First-principles data

| Crystal | Symmetry | Method | Result |
|---|---|---|---|
| tetragonal Ti3NiAgAl | I4/mmm | MACE-MPA-0 (machine-learned potential) | average volume per atom 15.6 Å^3/atom |
| HfZr4C4 | I4/m | HSE06 | calculated electronic band gap 0.00 eV |